DFT results

Y2Cd3Pb3 [Pmmm] by r2SCAN meta-GGA => CIELAB lightness 86, color coordinate a* -1, CIE b* 3, chroma C* 3
YPtGa6 [P4/mmm] by r2SCAN meta-GGA => CIELAB lightness 82, color coordinate a* 0.00, CIE b* 1, chroma C* 1
YPt2Ge2 [C2/m] by r2SCAN meta-GGA => CIELAB lightness 75, color coordinate a* 3, CIE b* 7, chroma C* 7
Sc6ZnBi2 [P-62m] by r2SCAN meta-GGA => CIELAB lightness 70, color coordinate a* 4, CIE b* 4, chroma C* 6